When Ca6CuPd2Au3 [Cmmm, no. 65] is calculated with SCAN (remark: doubtful: it includes the strain energy of another functional's geometry), the enthalpy of mixing ΔH_mix from the P4/mmm end members Ca2PdAu and Ca2CuAu is -4.619 meV atom⁻¹.